DFT results

| Formula | Space group | System | Functional | Remark | Result | experiment |
|---|---|---|---|---|---|---|
| Ti4Cr | I4/m | - | AM05 | - | volume 15.4 Å³ per atom | - |
| In3GaNP2As | Pm | - | HSE06 | - | formation energy -0.19 eV per atom | - |
| In3Al2PSb4 | R3m | +2% biaxial strain in the (0001) plane | PET-OMat-S (machine-learned potential) | - | lowest optical phonon at the zone centre (negative if imaginary) 25.06 cm⁻¹ | - |
| CuAu-ordered GaAlN2 | P-4m2 | at 6 GPa | PET-OMat-S (machine-learned potential) | - | volume 10.8 Å³ per atom | - |
| GaAl3N3As | P3m1 | - | HISS+SOC | - | calculated band gap 0.00 eV | - |
| VFe | C2/c | - | r2SCAN | doubtful | density of states within about 0.4 eV of the Fermi level 0.781 states/eV per atom; spin polarisation near the Fermi level 33.51 %; highest zone-centre vibration of the computed cell 329.5 cm⁻¹; largest spin moment on one atom 2.375 μB | VFe (CsCl type, ordered, Pm-3m): ordered moment 1.14 μB (for Fe, approximate, derived from sublattice moments of 80% ordered sample) |
| Cs2InScS4 | P-3m1 | on the lattice of Rb2InScS4 | r2SCAN-L | - | calculated band gap 2.03 eV | - |
| Nb6RuIr | Pm-3 | - | PBEsol | - | volume 16.6 Å³ per atom | - |